First-principles data

At the SevenNet-0+D3(BJ) (machine-learned potential) level, Rb2K2Zn2SiGe (space group Amm2) shows a formation energy from the elements of -0.06 eV per atom.